Calculated properties

an O vacancy with added 2 F near the interface of amorphous SiO2 on amorphous InGaZnO4 (0.3 Å into the amorphous SiO2 from interface 1) was studied in r²SCAN (remark: one site in one model; its depth differs with its charge; not checked against measurements), where its total binding energy with respect to 2 isolated F atoms (positive = stable), with the charge state held at 0 equals 10.08 eV. Within PBEsol + non-self-consistent spin-orbit coupling on rescaled r2SCAN geometries, a free-standing (110) nanofilm (thickness 0.84 nm) of orthorhombic ZrSi₂ (Cmcm) (14 atomic planes, both surfaces truncated at the Si plane 0.37 Å above the next Si plane, current in the [001] direction at 300 K) (remark: not checked against measurements) is found to have a ballistic conductance per unit width G/W of 4.11 G₀/nm, a Sharvin conductance per unit area of 0.384 ×10¹⁵ S/m², a specific ballistic conductance (G/A) divided by its bulk value of 1.02 and a σ/σ_bulk in the constant relaxation time approximation with τ = τ_bulk of 0.576. Si–N bond cleavage by H₃PO₄ together with H₃O⁺ in the silicon nitride cluster model Si(NHSiH₃)₂(OH)-NHSiH₃ in aqueous solution (3 explicit H2O added, c(etchant) = 1 mol/L, etchant parts already associated, a second alternative to the lowest path, associative) was studied in PBE0-D3(BJ)/SMD//B3LYP-D4 (remark: this method missed its lab check; ωB97M-V's Si-N barriers are far below those from measured etch rates), where its ΔG‡(25 °C, largest rise from reactants or any earlier minimum) equals 51.2 kJ/mol. gaseous Ni(CO)3(py) (name: tricarbonyl(pyridine)nickel) was studied in G0W0@ωB97X-D3(BJ)//ωB97X-D3(BJ) (remark: not checked against measurements), where its binding energy of occupied level 7 counted down from the HOMO, degenerate levels counted once equals 14.0 eV, its binding energy of occupied level 8 counted down from the HOMO, degenerate levels counted once equals 14.6 eV, its binding energy of occupied level 9 counted down from the HOMO, degenerate levels counted once equals 14.7 eV, its binding energy of occupied level 10 counted down from the HOMO, degenerate levels counted once equals 15.2 eV, its binding energy of occupied level 11 counted down from the HOMO, degenerate levels counted once equals 15.3 eV and its binding energy of occupied level 12 counted down from the HOMO, degenerate levels counted once equals 15.6 eV. One triplet O2 molecule in a-GeSe₂ (most stable location in one simulation box, center-to-nearest-atom distance in undisturbed glass: 3.32 Å, shortest contact: O···Ge 3.33 Å) was studied in PBE0-D3(BJ) on r2SCAN+rVV10 geometries (remark: not checked against measurements; a learned potential made the glass; the search can miss sites where the gas takes an electron or reacts), where its E_sol (vs. free gas, < 0 if bound) equals -0.14 eV. Within PBE0-D3(BJ)//ωB97X-D3(BJ), the product complex of the gas-phase ligand exchange Ru(Me-amd)2(CO)2 + SiH(CH3)3 → RuH(Me-amd)(CO)2 + Si(CH3)3(N(C(CH3)(NCH3))(CH3)) (singlet; Me-amd: N,N'-dimethylacetamidinate) (remark: not checked against measurements) is found to have an enthalpy change from the free reactants at 298 K of -60.8 kJ/mol. Within r2SCAN+rVV10, tetragonal (P4mm) PbZr₀.₅Ti₀.₅O₃(001) sandwiched between short-circuited Au(001) electrodes (t = 17 cation planes, (Zr,Ti)O₂ at both ends, ordered alloy, fcc Au electrode adopting the film lattice, abrupt interfaces, monodomain) (remark: not checked against measurements; sensitive to the k-mesh) is found to have an electric flux density at the center of the film of 73.6 μC/cm². Within harmonic transition-state theory on r2SCAN+rVV10//rev-vdW-DF2, Al(N(CH₃)₂)3I* ⟶ Al(N(CH₃)₂)2I* + N(CH₃)₂* over Al-terminated D023-ZrAl₃(110) (remark: the same calculation in rev-vdW-DF2 missed its lab check on barriers) is found to have a log10 k_fwd (s⁻¹) at 200 °C of 7.9, a log10 k_fwd (s⁻¹) at 300 °C of 8.5, a log10 k_fwd (s⁻¹) at 400 °C of 9.0 and a log10(k_rev/s⁻¹) at 300 °C, per site at unit coverages of -3.0. the reaction Ni(EtCp)2* → Ni(EtCp)* + (EtCp)* on Ni/Si-terminated NiSi(010) (axes b < a < c) was studied in RPBE//rev-vdW-DF2 (remark: may include a sideways shift of the top layer, which this method favours; DFT didn't follow the whole path), where its reaction barrier measured from the adsorbed reactant equals 1.54 eV. A Zn atom (with a share of the trapped electrons; neighbours O at 1.99, 1.99 and 2.10 Å; nearest metal In at 2.63 Å; 2.35 Å from the defect) at interstitial H (charge -1; as a hydroxyl; nearest metals Zn at 2.3 Å, Zn at 2.7 Å, Zn at 2.7 Å, Ga at 2.8 Å and In at 2.8 Å) in amorphous 1:1:4 indium-gallium-zinc oxide was studied in HSE06 ΔSCF on r2SCAN geometries (remark: not checked against measurements; a learned potential made the glass; metals trap two of the electrons, and in HSE06 such forms are almost never as stable as charge +1; includes a lasting rearrangement of the glass; without the cell's charged background, about 0.2 eV higher per unit of positive charge), where its ΔE_B(Zn 2p) with respect to the pristine-film Zn average equals 0.32 eV. the reaction Ru(acac)2(CO)2* → Ru(acac)2(CO)* + CO* on Ru(0001) precovered with 7.5 O per nm² (1.59 nm² cell, acac: acetylacetonate) was studied in harmonic transition-state theory on rev-vdW-DF2 (remark: this method missed its lab check on clean surfaces' barriers; may be too fast, as any rise to the separated fragments isn't counted), where its log10 k_fwd (s⁻¹) at 200 °C equals 8.9, its log10 k_fwd (s⁻¹) at 300 °C equals 9.6 and its log10 k_fwd (s⁻¹) at 400 °C equals 10.1. Within binary-encounter-Bethe (BEB) theory on Hartree-Fock orbitals with an ωB97M-V threshold, gaseous SbCl3(PMe3) (name: trichloro(trimethylphosphine)antimony) (remark: not checked against measurements) is found to have a Maxwellian-averaged ionization rate coefficient at an electron temperature of 2 eV of 6.5e-16 m³/s, a Maxwellian-averaged ionization rate coefficient at an electron temperature of 3 eV of 5.2e-15 m³/s, a Maxwellian-averaged ionization rate coefficient at an electron temperature of 5 eV of 3.4e-14 m³/s and a Maxwellian-averaged ionization rate coefficient at an electron temperature of 10 eV of 1.8e-13 m³/s. CHCHCHCHCH on the (100) surface of rhodium was studied in RPBE//rev-vdW-DF2 (remark: the same calculation in rev-vdW-DF2 missed its lab check), where its E_form using CH₄ gas and H₂ gas as references equals 5.77 eV. Substitutional Ge on the Si site neighboring a N monovacancy in β-Si₃N₄ (most stable configuration of each charge state) was studied in DD-r2SCAN (remark: its two charges lie on unlike sites or axes; not checked against measurements), where its (0/-) charge transition level above the VBM equals 3.64 eV, its dε(0/-1)/dP, referenced to the VBM equals -2 meV/GPa and its pressure coefficient of the depth of the (0/-1) charge transition level below the conduction band edge equals 16 meV/GPa. the reaction Cu(CF3C(O)CC(CF3)O)(vtms)* → Cu(vtms)* + CF3C(O)CC(CF3)O* on Al/Cu-terminated θ-CuAl2(101) (vtms: vinyltrimethylsilane, SiC5H12) was studied in RPBE//rev-vdW-DF2 (remark: this method puts whole depositions too far uphill; a bond is so stretched that an adsorbate may be little more than its pieces), where its reaction energy relative to isolated adsorbed species, without coadsorbate interactions equals -0.27 eV. Within RPBE, an O dangling bond (backed by one Si) near the interface of SiO2 on Si(001) (model 3) (5.3 Å into the amorphous SiO2 from interface 1, total charge 0, reaction: O-H → bare O + H on a nearby anion) (remark: one path at one site in one model; not checked against measurements) is found to have a forward energy barrier of 2.68 eV, a reverse barrier of 0.38 eV and a ΔE_rxn of 2.30 eV. Y on Al's site next to a vacancy of O in alpha-Al2O3 (R-3c) (net spin 0 μB at charge 0 and 1 μB at charge -1) was studied in HISS, where its offset ΔQ of the potential energy curve minima for charge states 0 and -1 equals 1.88 amu^½ Å and its largest atomic displacement between the 0 and -1 charge states equals 0.17 Å. Within r2SCAN+rVV10, the reaction O-H* + SiCl4 → O-SiCl3* + HCl (first ligand exchange) on hydroxylated w-ZnO(0001) with 5.6 bridging OH nm⁻² (lateral cell size 1.08 nm²) (remark: the polar slab has an unscreened field; the saddle covers only part of the step) is found to have a change in outward electric dipole moment per cell on forming the activated complex from the unreacted surface of -1.08 e Å. Within binary-encounter-Bethe (BEB) theory on Hartree-Fock orbitals with an ωB97M-V threshold, gaseous Rh(thd) (name: (2,2,6,6-tetramethyl-3,5-heptanedionato)rhodium) (remark: not checked against measurements; a ground state's spin is unsure; spin-contaminated) is found to have a total EI cross section (8 eV) of 0.184 Å². Within r2SCAN+rVV10, a gain peak (mostly the symmetric C-H stretch of CH3 bonded to N) in the infrared difference spectrum (after less before, reacting groups only, field normal to the surface, 20 cm-1 line width) of the step Si-H* + Mo(NtBu)2(NMe2)2 → Si-Mo(NtBu)2(NMe2)* + HNMe2 on H-passivated Si(100)-2×1 surface made up of H–Si–Si–H dimers (A_cell = 1.2 nm²) (remark: the product may have lower forms) is found to have a vibrational frequency in the harmonic approximation of 2956 cm^-1. An O atom (bonded to 1 In and 3 Zn at 1.90 to 2.16 Å) in amorphous ternary oxide containing indium and zinc in a mole ratio of 1 to 1 (quenched sample no. 6, free of defects) was studied in r2SCAN with semicore states (remark: such values missed their lab check; a learned potential made the glass), where its ¹⁷O quadrupolar coupling constant C_Q equals 3.16 MHz. A surface O atom (bonded to 2 Hf, and to Hf of the adsorbate; 0.1 Å below the adsorbate-free surface's top heavy atom; O-Hf 2.15 to 2.21 Å, O-adsorbate Hf 2.00 Å) beside the adsorbed product of the step O-H* + (O)2Hf(NEtMe)2* → (O)3Hf(NEtMe)* + HNEtMe (earlier: Hf(NEtMe)4 binds at O-H and loses NEtMe as HNEtMe, then the grafted group loses NEtMe as HNEtMe to another O-H) on monoclinic HfO₂(001) hydroxylated to 7.6 bridged OH groups/nm² (adsorbed at an areal density of 0.95/nm²) was studied in HSE06 ΔSCF on r2SCAN+rVV10 geometries (remark: its lab check passed, but had no case like this; the product may have lower forms), where its O 1s BE (vs. E_vac of the adsorbate-free surface, one-point calibration to experiment) equals 535.69 eV and its binding energy offset of the oxygen 1s photoemission peak from the substrate's own peak equals 0.38 eV. Within r2SCAN+rVV10 on rescaled r2SCAN geometries, C trapped at a vacancy of Ti in TiSi2 (Cmcm) (C next to 3 Si and 2 Ti, including the vacancy's formation, C taken from CH4 with release of H2, removed Ti referred to the pure element) (remark: not checked against measurements) is found to have a solution energy without ZPE correction of 6.06 eV and an energy of dissolution (r2SCAN ZPVE included) of 5.53 eV. Within ωB97M-V//ωB97X-D3(BJ), gaseous Mo(OSiH2OSiH2N(CH3)2)(N(CH3)2)3 is found to have a multiplicity of the most stable spin state of 1. Substitutional N on the O site neighboring substitutional Zr on the Ga site in β-Ga₂O₃ (charge 0, on the O site with 4 Ga at 1.87 to 2.07 Å and the Ga site with 6 O at 1.94 to 2.07 Å, atom: Ga with 5 O at 1.93 to 2.25 Å and 1 N at 1.95 Å, 2.0 Å from the defect) was studied in r2SCAN ΔSCF (remark: such values missed their lab check, which had only other elements), where its Ga 2p XPS chemical shift vs. the equivalent site in the defect-free crystal equals -0.31 eV, its Ga 2p core-level shift with respect to the site-averaged pristine bulk value equals -0.36 eV, its initial-state component of the gallium 2p XPS chemical shift, referenced to the same crystallographic site in the defect-free host equals -0.17 eV and its final-state contribution to the Ga 2p core-level shift relative to the same site in the perfect crystal equals -0.14 eV. polar orthorhombic (Pca21) Hf0.5Zr0.5O2 with Ba on 3.12% of the cation sites and compensating vacancies on 1.56% of the O sites ((111) film at +2% biaxial strain, one quasi-random Zr16Hf15BaO63 cell, lowest unconstrained path found for polarization reversal in 32 formula units) was studied in r2SCAN+rVV10 (remark: the saddle is unconfirmed), where its transition-state cell volume normalized per cation site equals 34.34 Å3 and its computed energy band gap (at the transition state) equals 4.49 eV. Within optB88-vdW//rev-vdW-DF2, the reaction Co(tmeda)Cl2(g) + 2 Zn(C2H5)2(g) → Co(s) + 2 Zn(C2H5)Cl(g) + CH3N(CH3)CHCHN(CH3)CH3(g) + C2H4(g) + C2H6(g) + H2(g) (tmeda: tetramethylethylenediamine) (remark: this method missed its lab check, putting depositions too far uphill) is found to have an E_elec(products) − E_elec(reactants) of -0.08 eV, a ΔG at 200 °C with each gas at 1 bar of -2.43 eV, a ΔG at 300 °C with each gas at 1 bar of -2.84 eV and a ΔG at 400 °C with each gas at 1 bar of -3.26 eV. Within r²SCAN, substitutional Pt on the Ni site in trigonal Ni₂Al₃ (P3̄m1) (chemical potentials bounded by the elemental phases or spontaneous vacancy formation, competing compounds not considered) (remark: not checked against measurements) is found to have a solution energy of Pt under Ni-rich conditions, relative to bulk Pt of -0.90 eV and a solution energy of Pt under Al-rich conditions, relative to bulk Pt of -2.50 eV. one Ar atom on suspended 1H-MoS₂ monolayer with a closest-spaced top–bottom pair of S vacancies (at the transition state for permeation) was studied in r2SCAN+rVV10 (remark: bonds of the sheet break open; new bonds form within the sheet), where its largest harmonic wavenumber from the guest-only partial Hessian (sheet frozen) equals 315 cm^-1 and its 2nd largest harmonic wavenumber from the guest-only partial Hessian (sheet frozen) equals 236 cm^-1. The band of the O-H stretch of OH bonded to Hf (the 3rd highest in wavenumber of 3 such; one mode per cell) at the reacting site before the step Hf-O-H* + ZnEt2 → Hf-O-ZnEt* + C2H6 (earlier: HfCl4 binds at O-H and loses Cl as HCl, then H2O replaces the grafted group's Cl with OH, releasing HCl (three times)) on α-cristobalite SiO₂(101) surface with 4.9 single silanol groups per nm² (A_cell = 1.6 nm²) was studied in rev-vdW-DF2 (remark: not checked against measurements), where its per-cell infrared absorption intensity for light polarized normal to the surface equals 18 km/mol. Within DD-r2SCAN, Sc on Hf's site next to a vacancy of O in HfZrO4 (Pc) (on the O site with 2 Hf + 1 Zr neighbours at a mean 2.11 Å, net spin 1 μB at charge 0 and 0 μB at charge -1, in a metastable form at charge -1) is found to have an offset ΔQ of the potential energy curve minima for charge states 0 and -1 of 2.33 amu^½ Å and a largest atomic displacement between the 0 and -1 charge states of 0.12 Å. Within PBEsol on rescaled r2SCAN geometries, interstitial P in PtAl2 (Fm-3m) (most stable site, P takes a site of Pt and pushes that atom out, P next to 8 Al, host Pt displaced off the lattice sites, P taken from PH3 with release of H2) (remark: not checked against measurements; the lowest interstitial has a host atom off its site, which may take a high barrier to reach; in the undisturbed crystal it would dissolve less, bind to vacancies much more strongly and perhaps move faster) is found to have a solution energy without ZPE correction of -0.22 eV and an energy of dissolution (r2SCAN ZPVE included) of -0.41 eV.